Compound  System  Method  Remark  ¹⁷O QCC (C_Q) [MHz]  Asymmetry parameter η of the electric field gradient tensor
underdense amorphous InGaZnO4 of density 5.24 g/cm³  O atom (bonded to 2 In and 1 Zn; to 3 In and 1 Zn without the defect; 2.68 Å from the defect) at interstitial H (charge -1; as H on metal; nearest metals In at 1.8 Å, In at 1.9 Å, Zn at 2.8 Å, Zn at 3.0 Å and Zn at 3.3 Å)  r²SCAN  such values missed their lab check; a learned potential made the glass; usually not the lowest form at this charge; includes a lasting rearrangement of the glass  2.87  0.66